Calculations on amorphous Sn-Zn oxide (Sn:Zn = 1:1) with hybrid DFT (HSE06) (remark: a learned potential made the glass; not checked against measurements) yield a Sn-projected weight of the highest occupied molecular orbital (HOMO) of 1 %, a Zn-projected weight of the highest occupied molecular orbital (HOMO) of 13 % and an O-projected weight of the highest occupied molecular orbital (HOMO) of 85 %.